First-principles data

Li$_2$Te(110) on Ca$_4$Bi$_2$O(001) by r²SCAN+rVV10 → work of separation (WoS) 0.391 J/m², shortest interfacial contact distance 2.88 Å, interface dipole potential step ΔV -0.307 eV
SnSe$_2$(0001) on WSe$_2$(0001) by r²SCAN+rVV10 → work of separation (WoS) 0.276 J/m², shortest interfacial contact distance 3.63 Å, interface dipole potential step ΔV 0.297 eV
Ti$_2$C(111) on AlN(0001)A by r²SCAN+rVV10 (remark: this method failed a lab check: work of separation) → work of separation (WoS) 4.94 J/m²
PbTe(100) on CdZnTe$_2$(100) [zincblende (110)] by r²SCAN+rVV10 → work of separation (WoS) 0.288 J/m², shortest interfacial contact distance 2.95 Å, interface dipole potential step ΔV -0.456 eV
Fm-3m Pt(100) on I-4 ZnAl2Te4(100) by r²SCAN+rVV10 (remark: this method failed a lab check: work of separation) → work of separation (WoS) 2.48 J/m²
Ta(100) on CdF$_2$(111), fit 3 by r²SCAN+rVV10 (remark: this method failed a lab check: work of separation) → work of separation (WoS) 2.15 J/m²
KCl(100) on Ag$_2$BaGeS$_4$(001) by r²SCAN+rVV10 → work of separation (WoS) 0.253 J/m², shortest interfacial contact distance 3.16 Å, interface dipole potential step ΔV -0.878 eV
hexagonal BN(0001) on InAs(110) by r²SCAN+rVV10 → work of separation (WoS) 0.246 J/m², shortest interfacial contact distance 3.39 Å, interface dipole potential step ΔV -0.246 eV
orthorhombic SrZrO$_3$(010) on hexagonal CuAlO$_2$(10-10) by r²SCAN+rVV10 → work of separation (WoS) 1.16 J/m², shortest interfacial contact distance 1.90 Å, interface dipole potential step ΔV -0.945 eV
Pm-3m KZnF3(100) on Fm-3m MgO(100) by r²SCAN+rVV10 → work of separation (WoS) 2.00 J/m², shortest interfacial contact distance 1.98 Å, interface dipole potential step ΔV 0.362 eV
hexagonal MoS$_2$(0001) on WSe$_2$(0001) by r²SCAN+rVV10 → work of separation (WoS) 0.386 J/m², shortest interfacial contact distance 3.59 Å, interface dipole potential step ΔV 0.220 eV
P6422 TaSi2(10-10) on I41/amd CaCrO4(100) by r²SCAN+rVV10 (remark: this method failed a lab check: work of separation) → work of separation (WoS) 1.80 J/m²
Fddd TiSi2(111) on C2/m Ga2O3(100) by r²SCAN+rVV10 (remark: this method failed a lab check: work of separation) → work of separation (WoS) 0.471 J/m²
Rb$_2$O(110) on Ca$_3$BiN(110) by r²SCAN+rVV10 → work of separation (WoS) 1.09 J/m², shortest interfacial contact distance 2.21 Å, interface dipole potential step ΔV -1.42 eV
CuBr(110) on SrGd$_2$O$_4$(001) by r²SCAN+rVV10 → work of separation (WoS) 0.827 J/m², shortest interfacial contact distance 1.84 Å, interface dipole potential step ΔV 1.29 eV
F-43m AlAs(110) on P-4m2 AlGaAs2(100) [zincblende (110)] by r²SCAN+rVV10 → work of separation (WoS) 1.99 J/m², shortest interfacial contact distance 2.45 Å, interface dipole potential step ΔV 0.00102 eV
Pnma Sr3GeO(010) on P43212 ZnP2(001) by r²SCAN+rVV10 → work of separation (WoS) 1.18 J/m², shortest interfacial contact distance 1.94 Å, interface dipole potential step ΔV -1.98 eV
Pt$_3$Ge(101) on BaSnO$_3$(100) by r²SCAN+rVV10 (remark: this method failed a lab check: work of separation) → work of separation (WoS) 1.75 J/m²
ScF$_3$(110) on Sb$_2$S$_3$(100) by r²SCAN+rVV10 → work of separation (WoS) 0.396 J/m², shortest interfacial contact distance 2.81 Å, interface dipole potential step ΔV 1.14 eV
KMgF$_3$(100) on SrS$_2$(001) by r²SCAN+rVV10 → work of separation (WoS) 0.344 J/m², shortest interfacial contact distance 2.78 Å, interface dipole potential step ΔV 0.386 eV
BeTe(110) on Bi$_{12}$GeO$_{20}$(110) by r²SCAN+rVV10 → work of separation (WoS) 0.705 J/m², shortest interfacial contact distance 1.49 Å, interface dipole potential step ΔV 1.18 eV
Sr(10-10) on HfN(100) by r²SCAN+rVV10 → work of separation (WoS) 0.920 J/m², shortest interfacial contact distance 2.80 Å, work function of Sr minus that of HfN 0.426 eV
MgB$_9$N(0001) on WS$_2$(0001) by r²SCAN+rVV10 → work of separation (WoS) 0.425 J/m², shortest interfacial contact distance 2.02 Å, interface dipole potential step ΔV 0.0135 eV
LiF(100) on InSe(0001) (P6$_3$/mmc) by r²SCAN+rVV10 → work of separation (WoS) 0.204 J/m², shortest interfacial contact distance 3.10 Å, interface dipole potential step ΔV 0.187 eV